Computed values

Ca2BiTaO6 (P21/c) (at 8 GPa) was studied in DFT (PBEsol), where its distance from Bi to its farthest first-shell neighbor equals 2.218 Å and its relative volume variation equals -6.070 %.

WMoO6 (P4/n) (-2% uniaxial strain along [100]) was studied in DFT (PBEsol), where its V/N equals 13.3 Å3/atom.

Within rev-vdW-DF2, tetragonal ordered Sn0.125Ge0.125Si0.75 (No. 111) is found to have a formation energy of 0.09 eV/atom.

rhombohedral Al2Ga5SbAs6 (No. 160) (at 2 GPa) was studied in MACE-MPA-0 (machine-learned potential), where its V/N equals 23.8 Å3/atom.

Within DFT (PBE), trigonal Fe4VSc (No. 164) is found to have a magnetization M of 0.68 μB per atom.

Within MEAM (force field), L11 NiCu (R-3m) is found to have a V/N of 11.3 Å3/atom.

α-BeBr2 (+3% uniaxial strain along [001], other dimensions held) was studied in PBE+D3(BJ), where its static k value equals 4.1.

Within DFT (PBE), orthorhombic ordered Ga0.25Al0.75As (No. 38) (+2.4% biaxial strain in the (100) plane) (remark: without LO-TO splitting) is found to have a maximum zone-center phonon frequency (no LO-TO splitting) of 359 1/cm.

BiVSe4 (P-6m2) was studied in DFT-LDA, where its magnetization M equals 0.13 μB per atom.

Within PW91, a two-dimensional crystal of MoTe2 (+1.5% biaxial strain in its plane) is found to have a VBM depth below vacuum of 5.02 eV.

Pd3Ni4 (R-3m) (spins ferromagnetic) was studied in DFT (PBE), where its magnetization M equals 0.51 μB per atom.

Within DFT (PBEsol), orthorhombic ordered Hf0.5Ti0.5B (No. 26) (-4.5% biaxial strain in the (001) plane) is found to have a distance from Hf to its farthest first-shell neighbor of 2.497 Å and an out-of-plane strain ε⊥ for the (001) orientation of 2.593 %.